Simulation summary

According to r2SCAN+rVV10, a (1 1 0)-oriented surface of Ti₂CoIn (No. 12) (9.0 Å slab) has a work function of 3.27 eV.
At the r2SCAN+rVV10 level, a (1 0 0)-oriented surface of FeTi₂Si₂ (No. 127) (9.0 Å slab) (remark: doubtful) shows a work function of 4.11 eV.
At the DFT-PBEsol level, the (001) surface of NbNi4P2 (P42/mnm) (5.3 Å film) shows a work function of 4.83 eV.
According to MGGAC, a (1 0 0)-oriented surface of VWRu (No. 129) (7.6 Å slab) has a work function of 4.02 eV.
At the DFT-r2SCAN level, a (101̄0)-oriented surface of BaCrS₃ (No. 194) (11.4 Å slab) shows a work function of 4.31 eV.
At the DFT-r2SCAN level, a (101̄0)-oriented surface of YbAgBi (No. 186) (8.3 Å slab) shows a work function of 3.99 eV.
At the MS1 level, a (100) film of Pt4Ni4Ga (about 8 Å thick (on the ordered crystal's own axes)) (remark: doubtful) shows a work function of 4.62 eV.
According to HISS, the (001) surface of LaCoGe2 (Cmcm) (6.3 Å film) (remark: doubtful: the k-mesh, or the interpolation on it, may be too coarse) has a work function of 3.94 eV.
According to PBEsol+SOC, a free-standing 2D crystal of MnSnSe₄ (No. 10) (layer count 1) has a work function of 5.63 eV.
According to GAM, a (101̄0)-oriented surface of Sc₃PtZn₃Si₂ (No. 189) (22.5 Å slab) has a work function of 3.22 eV.
At the r2SCAN+rVV10 level, a (101̄0)-oriented surface of Ti₂Co₃Si (No. 194) (12.4 Å slab) shows a work function of 4.30 eV.
At the r2SCAN+SOC level, a (1 1 1)-oriented surface of CuSn₂ (No. 225) (18.5 Å slab) shows a work function of 4.32 eV.
At the SG4 level, the (101) surface of PdTl2 (I4/mcm) (8.7 Å film) shows a work function of 3.80 eV.
At the DFT-HSE06 level, the (001) surface of Au3Ag2Zn2 (C2/m) (12.6 Å film) shows a work function of 4.73 eV.
At the DFT-PBEsol level, a (0 0 1)-oriented surface of BaPdIn (No. 12) (5.7 Å slab) shows a work function of 2.18 eV.
At the DFT-HSE06 level, the (100) surface of Ti3Ga (Pmmn) (4.6 Å film) shows a work function of 4.55 eV.
According to DFT-PBEsol, a (1 0 1)-oriented surface of CaLaCo₄As₄ (No. 123) (14.8 Å slab) has a work function of 4.51 eV.
According to DFT-PBEsol, the (101) surface of La2NiGa10 (I4/mmm) (12.7 Å film) has a work function of 4.15 eV.
At the DFT-PBEsol level, a (101̄1)-oriented surface of Ba₄Au₃ (No. 166) (9.4 Å slab) shows a work function of 2.44 eV.
At the DFT-r2SCAN level, a neutral hafnium vacancy defect (Vac_Hf) in a sheet of HfTi₂Te₆ (36-atom simulation cell) shows a work function of 5.25 eV.
At the r2SCAN+SOC level, the (110) surface of Y3RhPd2InSn2 (Amm2) (3.6 Å film) shows a work function of 3.30 eV.
At the MGGAC level, the (110) surface of TaPd (P4/nmm) (9.3 Å film) shows a work function of 4.65 eV.
According to DFT-r2SCAN, a (100)-oriented film of Pd₂ZnIn₂ (thickness t ≈ 10 Å (ordered-cell indices)) has a work function of 4.46 eV.
At the HSE12s level, a (101̄0)-oriented surface of ScHf₂Rh₄Zn (No. 166) (3.9 Å slab) shows a work function of 3.72 eV.
At the PBEsol+SOC level, a (1 1 0)-oriented surface of Ti₂VSn (No. 123) (4.7 Å slab) shows a work function of 4.56 eV.
At the DFT (LDA) level, a (0 0 1)-oriented surface of In₃Te (No. 62) (6.5 Å slab) shows a work function of 4.22 eV.
At the HSE12 level, a (1 0 0)-oriented surface of Fe₃Al₂B₂ (No. 65) (5.8 Å slab) (remark: doubtful: the cells may differ in a second way, such as a distortion that only some of them made, so their differences needn't come from the stated change) shows a work function of 4.14 eV.
According to DFT-PBEsol, a (0 1 0)-oriented surface of RhNiCu₂ (No. 12) (7.7 Å slab) has a work function of 4.63 eV.
According to r2SCAN+D3(BJ), the (10-10) surface of Mg3Y3Rh2Zn (P-62m) (19.2 Å film) has a work function of 3.11 eV.
According to DFT-HSE06, the (110) surface of TiTa4W5 (P4/mmm) (9.0 Å film) has a work function of 4.96 eV.
At the DFT-PBEsol level, a (100)-oriented film of Zr₂PdNi₂ (slab thickness of about 10 Å, indexed in the ordered cell, Ni atoms nearest the surface replaced with Fe) shows a work function of 3.77 eV.
According to DFT-PBEsol, a (1 1 0)-oriented surface of Y₂NiIn (No. 123) (9.6 Å slab) has a work function of 3.37 eV.